DFT results

the reaction cyclo[CCCHCHCH]* → CHCHCHCC* on Mo(111)
functional: r²SCAN+rVV10//rev-vdW-DF2
remark: the same calculation in rev-vdW-DF2 missed its lab check
activation energy (E$_{a}$) relative to the adsorbed reactant state: 0.90 eV

the reaction AlCl2* → AlCl* + Cl* on W(110)
functional: r²SCAN+rVV10//rev-vdW-DF2
remark: the same calculation in rev-vdW-DF2 missed its lab check; a pose with a barely broken bond is lower
activation energy (E$_{a}$) relative to the adsorbed reactant state: 0.05 eV

reaction CHCC* → CH* + C2* on Mo/Si-terminated tetragonal MoSi2(110)
functional: optB88-vdW//rev-vdW-DF2
remark: the same calculation in rev-vdW-DF2 missed its lab check; the saddle has no imaginary mode on a rigid slab; a much lower path may exist
activation energy (E$_{a}$) relative to the adsorbed reactant state: 1.42 eV

the reaction Al(C2H5)F2* → Al(C2H5)F* + F* on Al/Ni-terminated NiAl(110)
functional: optB88-vdW//rev-vdW-DF2
remark: the same calculation in rev-vdW-DF2 missed its lab check; the top lies below the separated reactants or products
activation energy (E$_{a}$) relative to the adsorbed reactant state: 0.70 eV
transition-state energy relative to the gas-phase reactant: -1.21 eV

Rh(CH$_{3}$)F$_{5}$* dissociation into RhF$_{5}$* and CH$_{3}$* on Rh(111)
functional: RPBE//rev-vdW-DF2
remark: a much lower path may exist
activation energy (E$_{a}$) relative to the adsorbed reactant state: 1.73 eV

the reaction Ru(cod)(CO)2* → Ru(cod)(CO)* + CO* on Ru(0001), cod: 1,5-cyclooctadiene
functional: r²SCAN+rVV10//rev-vdW-DF2
remark: the same calculation in rev-vdW-DF2 missed its lab check
activation energy (E$_{a}$) relative to the adsorbed reactant state: 0.54 eV

dissociation of adsorbed Al(C$_{2}$H$_{5}$)$_{2}$(acac) into adsorbed Al(C$_{2}$H$_{5}$)$_{2}$ and adsorbed acac on Al/Co-terminated CoAl(110), acac: acetylacetonate
functional: optB88-vdW//rev-vdW-DF2
remark: the same calculation in rev-vdW-DF2 missed its lab check; the program warned about an electronic state; DFT didn't follow the whole path
activation energy (E$_{a}$) relative to the adsorbed reactant state: 1.00 eV
transition-state energy relative to the gas-phase reactant: -0.91 eV

BH$_{2}$OC(CF$_{3}$)(CHC(CF$_{3}$)(O))(ads) → BHOC(CF$_{3}$)(CHC(CF$_{3}$)(O))(ads) + H(ads) on Ir(111)
functional: RPBE//rev-vdW-DF2
remark: a bond is so stretched that an adsorbate may be little more than its pieces; the saddle has no imaginary mode on a rigid slab; the barrier may be too low, as DFT didn't follow the whole path; the barrier may be far too high, as the path may not begin at the reactant's lowest pose; the reactant is unbound in this method, so this means little
activation energy (E$_{a}$) relative to the adsorbed reactant state: 0.35 eV

reaction Cu(acac)* → Cu* + acac* on Al-terminated θ-CuAl2(001), acac: acetylacetonate
functional: rev-vdW-DF2
remark: this method missed its lab check; the surface itself rearranges; the saddle has no imaginary mode on a rigid slab
activation energy (E$_{a}$) relative to the adsorbed reactant state: 0.25 eV

the reaction N2* → 2 N* on Si-terminated ZrSi2(021) (axes c < a < b)
functional: RPBE//rev-vdW-DF2
activation energy (E$_{a}$) relative to the adsorbed reactant state: 1.41 eV
transition-state energy relative to the gas-phase reactant: 1.44 eV

the reaction Al(N(CH3)2)(acac)* → Al(N(CH3)2)* + acac* on Al-terminated RuAl(100), acac: acetylacetonate
functional: r²SCAN+rVV10//rev-vdW-DF2
remark: the same calculation in rev-vdW-DF2 missed its lab check
activation energy (E$_{a}$) relative to the adsorbed reactant state: 2.26 eV

the reaction SiI2CH3* → CH3* + SiI2* on Si-terminated C54-TiSi2(111)
functional: optB88-vdW//rev-vdW-DF2
remark: the same calculation in rev-vdW-DF2 missed its lab check
activation energy (E$_{a}$) relative to the adsorbed reactant state: 1.01 eV

reaction ScCpCl* → ScCl* + (Cp)* on Sc/Si-terminated ScSi(010) (axes c < a < b)
functional: rev-vdW-DF2
remark: this method missed its lab check; the program warned about an electronic state; a much lower path may exist
activation energy (E$_{a}$) relative to the adsorbed reactant state: 1.55 eV

reaction Ni(dmap)* → Ni* + dmap* on Ni/Si-terminated NiSi(111), dmap: 1-dimethylamino-2-propoxide
functional: r²SCAN+rVV10//rev-vdW-DF2
remark: the same calculation in rev-vdW-DF2 missed its lab check
activation energy (E$_{a}$) relative to the adsorbed reactant state: 1.18 eV

Mo(NH)F$_{6}$* → Mo(NH)F$_{5}$* + F* on the Mo/N-terminated β-Mo$_{2}$N(001) surface
functional: optB88-vdW//rev-vdW-DF2
remark: the same calculation in rev-vdW-DF2 missed its lab check
activation energy (E$_{a}$) relative to the adsorbed reactant state: 0.14 eV

hydrogen atom transfer from adsorbed BH$_{2}$N(C(CH$_{3}$)(NCH(CH$_{3}$)$_{2}$))(CH(CH$_{3}$)$_{2}$) to the Co(0001) surface leaving adsorbed BHN(C(CH$_{3}$)(NCH(CH$_{3}$)$_{2}$))(CH(CH$_{3}$)$_{2}$)
functional: optB88-vdW//rev-vdW-DF2
remark: the same calculation in rev-vdW-DF2 missed its lab check
activation energy (E$_{a}$) relative to the adsorbed reactant state: 0.50 eV
transition-state energy relative to the gas-phase reactant: -1.78 eV

C$_{2}$H$_{5}$(a) → CH$_{3}$(a) + CH$_{2}$(a), Ti$_{5}$Si$_{3}$(0001), Si/Ti termination
functional: r²SCAN+rVV10//rev-vdW-DF2
remark: the same calculation in rev-vdW-DF2 missed its lab check; run without spin, with rev-vdW-DF2's change with spin added; the program warned about an electronic state
activation energy (E$_{a}$) relative to the adsorbed reactant state: 1.26 eV

CHNH$_{2}$* dissociation into NH$_{2}$* and CH* on Ni(111)
functional: RPBE//rev-vdW-DF2
activation energy (E$_{a}$) relative to the adsorbed reactant state: 0.85 eV

SiI$_{3}$CH$_{3}$(ads) → SiI$_{2}$CH$_{3}$(ads) + I(ads) on Si-terminated TaSi$_{2}$(10-12)
functional: optB88-vdW//rev-vdW-DF2
remark: the same calculation in rev-vdW-DF2 missed its lab check
activation energy (E$_{a}$) relative to the adsorbed reactant state: 0.31 eV
transition-state energy relative to the gas-phase reactant: -0.42 eV

Nb(CH$_{3}$)Cl* → NbCl* + CH$_{3}$* on Si-terminated NbSi$_{2}$(10-12)
functional: RPBE//rev-vdW-DF2
activation energy (E$_{a}$) relative to the adsorbed reactant state: 0.50 eV

reaction iPr-dad* → CH3CH(CH3)NCHCNCH(CH3)CH3* + H* on Co/Si-terminated CoSi(100), iPr-dad: 1,4-diisopropyl-1,4-diazabutadiene
functional: RPBE//rev-vdW-DF2
activation energy (E$_{a}$) relative to the adsorbed reactant state: 0.59 eV
transition-state energy relative to the gas-phase reactant: 0.06 eV

CHCHC* → CHC* + CH* on Si-terminated Mo$_{3}$Si(110)
functional: optB88-vdW//rev-vdW-DF2
remark: the same calculation in rev-vdW-DF2 missed its lab check
activation energy (E$_{a}$) relative to the adsorbed reactant state: 1.70 eV

the reaction CNH2* → NH2* + C* on Al/Rh-terminated RhAl(110)
functional: r²SCAN+rVV10//rev-vdW-DF2
remark: the same calculation in rev-vdW-DF2 missed its lab check
activation energy (E$_{a}$) relative to the adsorbed reactant state: 1.72 eV

conversion of Ta(NH)I$_{2}$* to Ta(HI)NI* on N-terminated ε-TaN(10-11)
functional: r²SCAN+rVV10//rev-vdW-DF2
remark: the same calculation in rev-vdW-DF2 missed its lab check
activation energy (E$_{a}$) relative to the adsorbed reactant state: 2.84 eV